Simulation summary

We ran HSE06+D3 on Tl<sub>3</sub>TaTe<sub>2</sub>Se<sub>2</sub> [Fmm2] and found that its theoretical E<sub>g</sub> is 1.5 eV.

We ran r2SCAN on HfTa4C5 [I4/m] and found that its volume per atom is 11 Å³/atom.

We ran r2SCAN on LaPd<sub>3</sub>Ga<sub>2</sub> [P6/mmm] and found that its net magnetization is 0.0 Bohr magnetons per atom.

We ran r2SCAN on Cs2ZnO2 [I4/mmm] and found that its volumetric mass density is 4.50 g/cm^3, its ΔE vs. competing phases is 31 meV atom⁻¹ and its atomization energy per atom is 3.11 eV/atom.